Computed values

| Compound | Space group | System | Functional | Result |
|---|---|---|---|---|
| SiSn | P63mc | -0.5% biaxial strain in the (0001) plane | r²SCAN | E(ε) − E(0) 0.657 meV/atom; average in-plane stress (tensile positive) -0.781 GPa |
| LiO | P42/mnm | under uniaxial strain of +0.8% in the [100] direction | AM05 | E(ε) − E(0) -0.094 meV/atom; longitudinal stress in uniaxial tension (+) or compression (−) -0.330 GPa |